First-principles data

## W₃MoS₂Se₆ [Pm, No. 6], +3% uniaxial strain along [010]
PBE+D3(BJ) results
average volume per atom: 19.5 Å³ per atom

## CoPtCu [P3m1]
PW91 results
remark: doubtful: it includes the strain energy of another functional's geometry
ΔHf: 0.06 eV/atom

## ordered Zr₀.₂₅Ti₀.₇₅Si [Pmmm, No. 47], +1% uniaxial strain along [100]
SevenNet-l3i5 (machine-learned potential) results
energy difference ΔE with respect to the unstrained lattice: 0.105 meV per atom
uniaxial normal stress (compression negative): 0.202 GPa

## TlSnF₃ [Pm3̄m, No. 221], at 4.5 GPa
DFT-PBEsol results
a-axis length: 4.508 Å
ρ: 6.891 g/cm3
average nearest-neighbor distance ⟨dNN⟩: 2.441 Å
shortest center-to-vertex distance in the Sn coordination polyhedron: 2.254 Å
distance from tin to the furthest atom in its first coordination sphere: 2.254 Å
relative volume change: -7.962 %